Computed values

tetragonal Ag$_{2}$MgSnTe$_{4}$ (space group I$\bar{4}$) / HSE06 / theoretical band gap: 1.1 eV
carlfriesite (CaTe$_{3}$O$_{8}$) / r2SCAN+rVV10 / theoretical band gap: 2.9 eV